At the rev-vdW-DF2 level, a Cl_Te center (site 1 of 6) in W3MoS2Te6 [Pm, monoclinic] (x_Cl = 8.33%) (remark: doubtful: a reported test of magnetic order or of stability may not show what is said of it) shows a density of states within about 0.4 eV of the Fermi energy of 0.270 states/eV per atom.
At the GGA-PBE level, a neutral Te vacancy (next to 3 Ag and 1 In) in AgInTe2 [R3m] (28-atom cell) shows a density of states within about 0.4 eV of the Fermi energy of 0.133 states/eV per atom.
At the r²SCAN+rVV10 level, TiNb2Al9 [C2/m, monoclinic] shows a density of states within about 0.4 eV of the Fermi energy of 0.251 states/eV per atom.
At the LDA level, a H_i (q = 0) center in HfZrCN [R3m, rhombohedral] (28 atoms/cell) shows a density of states within about 0.4 eV of the Fermi energy of 0.229 states/eV per atom.
At the GGA-PBE level, a V_Cu (q = 0) center in Cu2FeGeS4 [I-42m, tetragonal] (32 atoms/cell) (remark: not the ground state) shows a density of states within about 0.4 eV of the Fermi energy of 0.346 states/eV per atom, a spin polarization near the Fermi level of -30.17 %, a net spin magnetization integrated over the cell of 15.97 Bohr magnetons and a largest atomic spin magnetic moment of 3.040 Bohr magnetons.
At the revTPSS level, a Lu_Y center in La3Y [P63/mmc, hexagonal] (1 out of 6) shows a density of states within about 0.4 eV of the Fermi energy of 1.711 states/eV per atom.
According to GGA-PBE, a Zr_Ti center (site 2 of 2) in Ti4Si3Ge [Fmmm, orthorhombic] (1 out of 16) has a density of states within about 0.4 eV of the Fermi energy of 0.618 states/eV per atom.
According to GGA-PBE, a S_Nb (q = 0) center in NbMoS2Se2 [P3m1, trigonal] (biaxial ε∥ = -0.8% on (0001), 24 atoms/cell) has a density of states within about 0.4 eV of the Fermi energy of 0.170 states/eV per atom.
According to GGA-PBE, a Sb_Ge center (site 3 of 5) in WGeSi [Cm, monoclinic] (x_Sb = 20%) has a density of states within about 0.4 eV of the Fermi energy of 0.230 states/eV per atom.
At the GGA-PBEsol level, Ta2WMoC4 [Amm2, orthorhombic] shows a density of states within about 0.4 eV of the Fermi energy of 0.529 states/eV per atom.
At the vdW-DF level, HfSeTe [P3m1, trigonal] shows a density of states within about 0.4 eV of the Fermi energy of 0.188 states/eV per atom.
According to revPBE+SOC, a V_Se (q = 0) center (site 1 of 2) in Hf2SSe2Te [P3m1, trigonal] (24 atoms/cell) (remark: doubtful) has a density of states within about 0.4 eV of the Fermi energy of 0.380 states/eV per atom.
According to LDA, HfTi2N3 [C2/c, monoclinic] has a density of states within about 0.4 eV of the Fermi energy of 0.390 states/eV per atom.
According to LDA, a V_Y (q = 0) center in YAl2Ge2 [P-3m1, trigonal] (30 atoms/cell) has a density of states within about 0.4 eV of the Fermi energy of 0.250 states/eV per atom.
At the AM05 level, Pb substituting for Mg in MgGa3 [P63/mmc] (1 in 6) shows a density of states within about 0.4 eV of the Fermi energy of 0.423 states/eV per atom.
According to rev-vdW-DF2, ZrHfCl6 [P-31m, trigonal] has a density of states within about 0.4 eV of the Fermi energy of 0.303 states/eV per atom.
According to vdW-DF-C09, Na6ZnSn2 [C2/m, monoclinic] has a density of states within about 0.4 eV of the Fermi energy of 0.149 states/eV per atom.
At the rev-vdW-DF2 level, a Sb_Bi center in NiAs-type NiBi [P63/mmc, hexagonal] (x_Sb = 12.5%) shows a density of states within about 0.4 eV of the Fermi energy of 0.623 states/eV per atom.
According to r²SCAN, a Bi_Sn center (site 4 of 5) in SiSn [R3m, rhombohedral] (x_Bi = 5%) (remark: doubtful) has a density of states within about 0.4 eV of the Fermi energy of 0.135 states/eV per atom.
At the revPBE level, a C_N center in TiMoN2 [P-6m2, hexagonal] (biaxial ε∥ = +0.8% on (0001), 25% C) shows a density of states within about 0.4 eV of the Fermi energy of 0.455 states/eV per atom.
At the GGA-PBE level, a Se_Te (q = 0) center in Pd2TeSe3 [Pc, monoclinic] (24 atoms/cell) shows a density of states within about 0.4 eV of the Fermi energy of 0.589 states/eV per atom.
According to r²SCAN, a Co_Cu center (site 3 of 3) in η2-AlCu (1 out of 15) has a density of states within about 0.4 eV of the Fermi energy of 0.212 states/eV per atom.
According to r²SCAN, MgInAl2Si2 [Pmn21] has a density of states within about 0.4 eV of the Fermi energy of 0.311 states/eV per atom.
According to GGA-PBE, YScCo4B4 [P4/mmm] has a density of states within about 0.4 eV of the Fermi energy of 0.457 states/eV per atom.
According to TPSS, a Mo_Ti center in Ti2NbCN2 [Immm, orthorhombic] (x_Mo = 25%) has a density of states within about 0.4 eV of the Fermi energy of 0.390 states/eV per atom.
According to PBE+D3, Se [Pm-3m, cubic] has a density of states within about 0.4 eV of the Fermi energy of 0.523 states/eV per atom.
At the GFN1-xTB (tight binding) level, a V_Se (q = 0) center (next to 3 W) in NbWSe2S2 [P3m1, trigonal] (24 atoms/cell) shows a density of states within about 0.4 eV of the Fermi energy of 0.559 states/eV per atom.
At the LDA level, a V_Ca (q = 0) center in C15 CaAl2 (24 atoms/cell) shows a density of states within about 0.4 eV of the Fermi energy of 0.532 states/eV per atom.
At the r²SCAN level, Sn4Ge10SiC [Pm, monoclinic] shows a density of states within about 0.4 eV of the Fermi energy of 0.130 states/eV per atom.
At the GGA-PBE level, Ta [Im-3m] shows a density of states within about 0.4 eV of the Fermi energy of 1.307 states/eV per atom, a Voigt–Reuss–Hill shear modulus of 63.47 GPa, a VRH Young's modulus of 171.9 GPa, an elastic tensor component C11 of 265.1 GPa, an elastic tensor component C12 of 162.0 GPa and an elastic tensor component C44 of 72.93 GPa. In experiments on it, the shear modulus is 68.9 GPa (293 K, isotropic aggregate), the Young's modulus is 185 GPa (bcc), the C11 is 261 GPa (bcc), the C12 is 160 GPa (bcc, single crystal) and the C44 is 82.6 GPa (single crystal).
At the r²SCAN+rVV10 level, NbNiSi [F-43m] (remark: doubtful) shows a density of states within about 0.4 eV of the Fermi energy of 0.786 states/eV per atom.
At the GGA-PBEsol level, a W_Ti center (site 2 of 3) in HfTi3C3N [R3m, rhombohedral] (1 out of 12) shows a density of states within about 0.4 eV of the Fermi energy of 0.242 states/eV per atom.